ZrCoGe(0 1 0) [Pnma], thickness t = 3.9 Å by r²SCAN+rVV10 -> electronic density of states near the Fermi level (within about 0.2 eV) 0.934 states/eV per atom
TiTaMn, (110) thin film, approximately 11 Å thick by LDA -> electronic density of states near the Fermi level (within about 0.2 eV) 0.833 states/eV per atom
Ti3Nb2 [I4/mmm] by r²SCAN+D3(BJ) -> electronic density of states near the Fermi level (within about 0.2 eV) 1.586 states/eV per atom
Y2AuAg3 [P4mm], (110) surface, 5.2 Å film by HSE06 -> electronic density of states near the Fermi level (within about 0.2 eV) 0.613 states/eV per atom
Pd2AuZn, (110) thin film, about 9 Å thick, with copper in place of the outermost gold by PBEsol -> electronic density of states near the Fermi level (within about 0.2 eV) 0.270 states/eV per atom
Nb2Si [I4/mcm] by TASK -> electronic density of states near the Fermi level (within about 0.2 eV) 0.607 states/eV per atom
Ti4In [Immm] by HSE06 -> electronic density of states near the Fermi level (within about 0.2 eV) 0.599 states/eV per atom
ScNbP(0 1 0) [Pnma], thickness t = 7.1 Å by vdW-DF3-opt1 -> electronic density of states near the Fermi level (within about 0.2 eV) 0.874 states/eV per atom
CaLa2O2, (101) thin film, film thickness ~12 Å, plane indexed on the ordered lattice, Pr replacing the outermost La atoms by SOGGA -> electronic density of states near the Fermi level (within about 0.2 eV) 1.605 states/eV per atom, electron spin polarization in an energy window around E_F 49.76 %, maximum site-projected spin moment 2.089 Bohr magnetons
BaZnGe3(1 0 0) [I4mm], thickness t = 4.7 Å by EV93 (remark: doubtful) -> electronic density of states near the Fermi level (within about 0.2 eV) 0.555 states/eV per atom
CrIr3 [Pmmn] by vdW-DF-C09 -> electronic density of states near the Fermi level (within about 0.2 eV) 0.896 states/eV per atom
AuInSb(1 1 0) [F-43m], thickness t = 11.8 Å by PBEsol -> electronic density of states near the Fermi level (within about 0.2 eV) 0.522 states/eV per atom